Calculated properties

Q: What does HSE06 hybrid DFT give for the complex formed by a vacant N site and a H interstitial (Va_N–H_i) in hexagonal BN (at the measured lattice, charge -1, spin 1/2, about Cs symmetry, nucleus: B with 1 H at 1.17 Å and 2 N at 1.43 Å, 2.64 Å from the atom with the most spin) (remark: in a test radical the isotropic part was over 25% off the all-electron value)?
A: The isotropic ¹¹B hyperfine coupling a is 25.4 MHz and the axial ¹¹B hyperfine coupling b (A∥ = a + 2b) is 2.59 MHz.